Simulation summary

compound & case & method & remark & result \\
\hline
bare Ta(110) surface & ordered monolayer of the phosphonic acid C6H2F5O3P (R-PO(OH)2 → RPO3H* + ½ H2, R = pentafluorophenyl) & r2SCAN+rVV10 on rev-vdW-DF2 geometries & not checked against measurements; a small difference, which magnifies errors & differential reaction energy per molecule from 3.26 to 3.72 molecules/nm² (negative = favorable) -0.5 eV; differential reaction energy per molecule from 3.72 to 4.35 molecules/nm² (negative = favorable) -3.9 eV \\
bare Ir(111) surface & ordered monolayer of the alkyne C20H38 (R-C≡CH → RCC* + ½ H2, R = octadecyl) & r2SCAN+rVV10 on rev-vdW-DF2 geometries & not checked against measurements; a thicker slab probably binds a little more strongly; a small difference, which magnifies errors & differential reaction energy per molecule from 3.93 to 4.49 molecules/nm² (negative = favorable) -2.1 eV; differential reaction energy per molecule from 4.49 to 5.24 molecules/nm² (negative = favorable) -1.1 eV \\
Si(111), with one OH on each top Si atom & ordered monolayer of the aminosilane C12H29NSi (O-H* + R-SiMe2(NMe2) → O-SiMe2R* + HNMe2, R = octyl) & rev-vdW-DF2 & not checked against measurements; a small difference, which magnifies errors; at one density or more, includes a rearrangement of the surface & differential reaction energy per molecule from 2.61 to 3.13 molecules/nm² (negative = favorable) 0.9 eV \\
bare rutile TiO₂(110) & ordered monolayer of the alcohol C4H10O (R-OH → RO* + H*, R = butyl, H* on a surface anion) & optB88-vdW on rev-vdW-DF2 geometries & not checked against measurements; sensitive to the slab's thickness; a small difference, which magnifies errors; at one density or more, protons moved, so the layer isn't quite the equation's product & differential reaction energy per molecule from 2.61 to 3.49 molecules/nm² (negative = favorable) -1.9 eV \\